- Cd4Cu2S5O in C2/m: v2-sregTM density of states within about 0.4 eV of the Fermi level 0.188 states/eV per atom
- Sn2VMo2Te10 in P-3m1: optB86b-vdW density of states within about 0.4 eV of the Fermi level 0.875 states/eV per atom, spin polarisation near the Fermi level 15.57 %, largest spin moment on one atom 1.538 μB